Simulation summary

HSE06 run on CrHf₂N₃ [Immm], -0.75% (001) biaxial strain finished: net spin moment = 0.46 μ_B/atom
HSE06 run on Mg₃Sc₂La [P4/mmm] finished: heat of formation = -0.07 eV atom⁻¹
r²SCAN run on Ba8Ge2AsP [I4/mmm] finished: heat of formation = -0.84 eV atom⁻¹
PBEsol run on ZnCd₂MgTe₄ [P4̄2m] finished: average volume per atom = 32.3 Å^3/atom
r²SCAN run on chalcopyrite AlAgS₂ finished: ρ = 3.891 g/cc, average nearest-neighbor distance = 2.336 Å, lattice parameter along the a axis = 5.730 Å, cell parameter along the c axis = 10.34 Å, mean bond length at the Al site for 4-fold coordination = 2.259 Å [expt.: density 3.94 g/cm³ (chalcopyrite), a = 5.7, c = 10.26 Å (chalcopyrite, 298 K)]
GFN1-xTB (tight binding) run on SnSi₇ [Pmm2] finished: average volume per atom = 23.0 Å^3/atom
rev-vdW-DF2 run on Hf2GeN [P63/mmc], -2.4% biaxial strain in the (0001) plane finished: density of states N(E) averaged over approximately EF ± 0.2 eV = 0.333 states/eV per atom, E_strain = 11.29 meV per atom, mean in-plane normal stress in the tension-positive convention = -5.364 GPa
r2SCAN-L run on ZrO [P4/nmm] finished: density of states N(E) averaged over approximately EF ± 0.2 eV = 0.263 states/eV per atom, average vF = 4.368 10⁵ m/s